Calculated properties

compound	symmetry	functional	EFG V<sub>zz</sub> (Pt) [×10²¹ V/m²]	η of the EFG at Pt
Sr<sub>3</sub>Pt<sub>2</sub>Si<sub>2</sub>	Immm, #71	r²SCAN	16.1	0.99